Crystal, Symmetry, Case, Functional, Remark, Result
"adsorbed Ag monomer on compressively strained Cu(110) (3%, biaxial)", -, -, r2SCAN+rVV10, -, distance to the nearest Cu atom (at the easiest hop's saddle) 2.45 Å; height above the clean surface's outermost atom (at the easiest hop's saddle) 1.46 Å; Bader charge (at the easiest hop's saddle) -0.03 e; magnitude of its Hirshfeld spin moment (at the easiest hop's saddle) 0.00 μB
an O vacancy in amorphous In-Nb oxide (In:Nb = 5:1), -, mean over sites, HISS, "a learned potential made the glass; not checked against measurements; single trapped electrons weren't searched, and may be lower in hybrids; some of its traps are shallow in r2SCAN, and may ionise in a larger cell; at some sites another trap is over 1 eV lower", "transition level below conduction band (+2/0) -0.01 eV; transition level below conduction band (+2/0, after any downhill hop at each charge) -0.06 eV"
reaction Rh(acac)(cod)* → Rh(cyclo[CCH2CH2CHCHCH2CH2CH])(acac)* + H* on Rh(211) precovered with 5.6 CH3 per nm², -, "1.78 nm² cell, acac: acetylacetonate, cod: 1,5-cyclooctadiene", optB88-vdW//rev-vdW-DF2, the same calculation in rev-vdW-DF2 missed its lab check on clean surfaces' barriers, activation barrier from the adsorbed reactant 0.40 eV; energy of the transition state relative to the gas-phase reactant -0.71 eV
cuprite (Cu2O), -, "H–Na defect pair (H(i)–Na(Cu)), lowest formation energy configuration for each q", DFT-r2SCAN, the supercell may bias an open shell's anisotropy; not checked against measurements, lowest principal value of the elastic dipole (positive if it expands the crystal) (charge 0) 5.7 eV; middle principal value of the elastic dipole (positive if it expands the crystal) (charge 0) 7.1 eV; highest principal value of the elastic dipole (positive if it expands the crystal) (charge 0) 8.5 eV
monoclinic ZrO2, -, "interstitial vanadium diffusion, path: the lowest for long-range travel along one line, charge +2", DD-r2SCAN, a rival form or path lies close; the supercell may bias an open shell's anisotropy; not checked against measurements, lowest principal value of the saddle's elastic dipole less the ground state's orientation average (positive if it expands the crystal) 2.2 eV; middle principal value of the saddle's elastic dipole less the ground state's orientation average (positive if it expands the crystal) 7.3 eV; highest principal value of the saddle's elastic dipole less the ground state's orientation average (positive if it expands the crystal) 27.3 eV
amorphous InGaZnO_x (In/Ga/Zn molar ratio 3/1/1), -, "O atom (neighbours Ga at 1.91 Å (which has 3 O), Zn at 1.95 Å (4 O), In at 2.16 Å (6 O); 2.86 Å from the defect) at an O vacancy with one H 2.2 Å away (charge 0; as H on metal; the missing O was bonded to 2 In and 1 Ga; the metals nearest to the vacant site are In at 1.7 Å, Ga at 1.9 Å, In at 2.9 Å, Zn at 3.2 Å and In at 3.4 Å)", DFT-r2SCAN, a learned potential made the glass; it may ionize in a larger cell; this form is never the stable one in HSE06, net s spin on the atom (in its PAW sphere) 0.011 electrons; net p spin on the atom (in its PAW sphere) 0.075 electrons
m-HfO2, -, "Sn–Sn defect pair (Sn(Hf)–Sn(Hf)), lowest formation energy configuration for each q", DFT-HSE06, not checked against measurements, "change in formation energy at a hydrostatic volume change of -1.5% (charge -2, Fermi level at the valence band top) 336 meV; change in formation energy at a hydrostatic volume change of +1.5% (charge -2, Fermi level at the valence band top) -315 meV; change in formation energy at -2% biaxial strain in the (001) plane (charge -2, Fermi level at the valence band top) 495 meV; change in formation energy at +2% biaxial strain in the (001) plane (charge -2, Fermi level at the valence band top) -514 meV; change in formation energy at -1% strain under uniaxial stress along [100] (charge -2, Fermi level at the valence band top) 176 meV; change in formation energy at +1% strain under uniaxial stress along [100] (charge -2, Fermi level at the valence band top) -183 meV"
amorphous In2O3 (a-In2O3), -, "In atom (bonded to 6 O; 3.20 Å from the defect) at interstitial H (charge +1; as a hydroxyl; nearest metals In at 2.6 Å, In at 2.6 Å, In at 2.6 Å, In at 2.7 Å and In at 2.8 Å)", DFT-r2SCAN, "not checked against measurements; a learned potential made the glass; without the cell's charged background, about 0.2 eV higher per unit of positive charge; with the core hole its sign may differ", initial-state In 1s binding-energy shift (relative to its element's mean in the defect-free film) 0.42 eV; initial-state In 1s binding-energy shift (relative to the same atom without the defect) 0.10 eV
Ge(100)-(2×1)-H with singly H-terminated dimer atoms, -, "reaction Ge-H* + SiH(NMe2)3 → Ge-SiH(NMe2)2* + HNMe2 (ligand exchange on a hydrogen-ended surface), surface supercell of 1.28 nm²", r2SCAN+rVV10, not checked against measurements; includes a rearrangement after desorption, desorption energy of the gaseous product -0.06 eV
amorphous GeS2, -, "one triplet O2 molecule, at one cell's lowest site, centred 2.77 Å from the nearest atom of the undisturbed glass, closest contact O to S 3.29 Å", r2SCAN on r2SCAN+rVV10 geometries, not checked against measurements; a learned potential made the glass; the search can miss sites where the gas takes an electron or reacts, "solution energy (from the free gas, negative if bound) -0.05 eV"
rhombohedral perovskite AlLaO3, -, "vacancy–Si defect pair (v(O)–Si(Al)), lowest formation energy configuration for each q", DFT-HSE06, "rough, as the host's stress is far from linear; not checked against measurements", "lowest principal value of the elastic dipole (positive if it expands the crystal) (charge +1, Fermi level at the valence band top) -9.0 eV; middle principal value of the elastic dipole (positive if it expands the crystal) (charge +1, Fermi level at the valence band top) -4.9 eV; highest principal value of the elastic dipole (positive if it expands the crystal) (charge +1, Fermi level at the valence band top) -4.6 eV"
Zn2SnO4 (P4122) doped with Mo on 3.12% of the Zn sites (7.7×10²⁰ cm⁻³), -, "periodic neutral impurity centers, 6 O in the first coordination shell, pristine r2SCAN lattice vectors, non-SOC calculation", DFT-r2SCAN, not checked against measurements, calculated band gap of the undoped host 2.006 eV
a shorted capacitor of wurtzite Ga0.67Sc0.33N (0001) between Ru-ended RuAl(001) electrodes, -, "8 cation planes thick, ordered alloy with zigzag chains of the rarer cation, CsCl-type RuAl strained to fit the film, single domain", r2SCAN+rVV10, not checked against measurements, lower principal strain of the electrode to fit the film (positive if tensile) -4.0 %; higher principal strain of the electrode to fit the film (positive if tensile) -0.2 %
"β-Si3N4(0001) (NH2: 6.0 nm⁻², NH: 6.0 nm⁻²)", -, "band of the twist of NH2 bonded to two Si (mixed with the Mo-N stretch of N bonded to Mo and Si; Si-N stretch of N bonded to Mo and Si; one mode per cell) at the reacting site after the step N-MoF5* + N2H4 → N-MoF4(NHNH2)* + HF (earlier: MoF6 binds at N-H and loses F as HF; one surface proton had also moved), simulation cell of 1.5 nm²", DFT-PBEsol, "not checked against measurements; the product may have lower forms; rough, from few k-points", "infrared intensity (per cell, summed over both in-plane directions) 190 km/mol"
Ni interstitial in a-As2Se3, -, "q = +2 e, Fermi level in mid-gap, arithmetic mean over the global-minimum sites of the cells", DD-PBE0 on r2SCAN geometries, not checked against measurements; a learned potential made the glass; the guest binds to a flaw of the glass in some cells, solution energy (against a free Ni atom) -3.31 eV
W2C, P-31m, "interstitial Cl, most stable site, Cl next to 8 C and 6 W", DFT-r2SCAN, -, shortest Cl-C distance 2.49 Å; shortest Cl-W distance 2.51 Å; distance of Cl from the nearest ideal W site 2.11 Å
SiHCl3* scission to SiHCl2* + Cl* on Si-terminated TaSi2 (10-12) precovered by 7.9 Cl nm⁻², -, A = 1.53 nm², optB88-vdW//rev-vdW-DF2, "the same calculation in rev-vdW-DF2 missed its lab check on clean surfaces' barriers; the layer has a lower arrangement that the search missed; the surface itself rearranges; counts from the reactant's rearranged layer; the top may be too high, as its layer is in a higher form than the reactant's; may include a further rebuilding of the surface", energy of the transition state relative to the gas-phase reactant 1.42 eV
gas-phase ligand exchange Ir(cod)Cp + AlCl3 → Ir(cod)Cl + AlCpCl2, -, "cod: 1,5-cyclooctadiene", collision-limit rate theory on r2SCAN-D4//ωB97X-D3(BJ), "not checked against measurements; no saddle was found, and the real rate may be far lower; one step's saddle wasn't found in DFT", "log10 of an upper bound on the rate constant in cm³ molecule⁻¹ s⁻¹ (100 °C, high-pressure limit) -27.4; log10 of an upper bound on the rate constant in cm³ molecule⁻¹ s⁻¹ (200 °C, high-pressure limit) -23.2; log10 of an upper bound on the rate constant in cm³ molecule⁻¹ s⁻¹ (300 °C, high-pressure limit) -20.5; log10 of an upper bound on the rate constant in cm³ molecule⁻¹ s⁻¹ (400 °C, high-pressure limit) -18.6"
surface-fluorinated bixbyite Y2O3(111) (3.1 F_br/nm²), -, "surface Y atom (bonded to 5 O, and to Cl of the adsorbate; 1.4 Å below the adsorbate-free surface's top heavy atom) beside reacted MoO2Cl2 (split into ClMoO2 (on O and Y) and Cl (on Y)), θ = 0.52 nm⁻²", r2SCAN on r2SCAN+rVV10 geometries, other products may be lower, "Bader charge of Y (ground state) 2.22 e; Bader charge of Y (with the core hole, counting its charge) 2.52 e"
Ga2O3 monolayer (α-In2Se3 prototype), -, "lowest form kept from a search in a 2×1 cell, on the polar form's lattice, space group P2/c", r2SCAN+rVV10, "not checked against measurements; only roughly relaxed, and may have returned to the polar or another known form", energy relative to the polar form 23.00 meV per 5-atom cell; magnitude of the electrostatic potential step across it 0.03 V; thickness between its outer atomic planes 4.21 Å
CCHCHCC(ads) → CHCHC(ads) + C2(ads) on Al-terminated ZrAl3-type ZrAl3(110), -, -, harmonic transition-state theory on RPBE//rev-vdW-DF2, -, "log10 of the forward rate constant in s⁻¹ (200 °C) -3.7; log10 of the forward rate constant in s⁻¹ (300 °C) -0.9; log10 of the forward rate constant in s⁻¹ (400 °C) 1.1; log10 of the backward rate constant in s⁻¹ (300 °C, per site at unit coverages) 2.9"
bare Pd(111), -, "N atom (bonded to 2 C and Si, and to Pd of the surface; one of 2 alike) of intact adsorbed SiMe2(NMe2)2, coverage 0.95 per nm²", PBEsol ΔSCF on r2SCAN+rVV10 geometries, not checked against measurements, "core-level N 1s binding-energy shift (relative to N bonded to 2 C and Si in gaseous SiMe2(NMe2)2, after adding the adsorbate-free surface's work function) 0.79 eV"
a-InGaO (In:Ga = 1:2), -, "O atom (bonded to 1 In and 2 Ga at 1.83 to 2.09 Å) (the higher in coupling of 2 such), quenched sample no. 5, free of defects", r2SCAN with semicore states, such values missed their lab check; a learned potential made the glass, quadrupole coupling C_Q of ¹⁷O 5.35 MHz
clean InP(110) surface after uptake of 12.2 O atoms/nm², -, "removal of one surface atom as InO(g), cell area 1.47 nm²", HSE06//r2SCAN+rVV10, "not checked against measurements; a rebuilt layer, which a real surface needn't reach; an upper bound", "removal energy (at the easiest site found, with any ligands taken from the surface) 5.03 eV"